First-principles data

When a Si atom (bonded to 2 O at 1.62 to 1.63 Å and 2 N at 1.67 to 1.92 Å; 2.5 Å from the defect's centre; 1.7 Å into the amorphous SiO2 from the interface at the Si face (0001) of 4H-SiC) at an O vacancy (charge +2; 3.9 Å into the amorphous SiO2 from the interface at the Si face (0001) of 4H-SiC) in a stack of nitrided SiO2 on the 4H-SiC{0001} faces is calculated with HSE06 hybrid DFT (remark: one small model of the interface), the intrinsic-atomic-orbital (IAO) charge of Si (ground state) is 1.64 e.